Calculated properties

RPBE run on cubic TiO₂ (Fm-3m) finished: CBM effective mass = 0.74 m_0; vs measured: TiO2 (anatase, I41/amd): electron mass 1 m_e (single crystal)
DFT-PBE run on NbTaLi₂O₆ (R-3), under uniaxial strain of -3% in the [11-20] direction finished: unit-cell edge length a = 5.188 Å, unit-cell parameter c = 13.98 Å, crystallographic density Dx = 5.970 g cm⁻³, ⟨dNN⟩ = 1.970 Å, minimum distance from Nb to its nearest neighbors = 1.978 Å, maximum distance from Nb to its first-shell neighbors = 2.000 Å
DFT-PBE run on InSc₇N₈ (C2/m), under uniaxial strain of +0.75% in the [010] direction finished: mh* (harmonic average over directions) = 0.376 m_0, E_strain = 0.563 meV per atom, uniaxial stress σ (positive in tension) = 2.181 GPa
LAK run on Si6GeC5 (P31m), +1.5% uniaxial strain along [11-20] finished: mh* (harmonic average over directions) = 0.527 m_0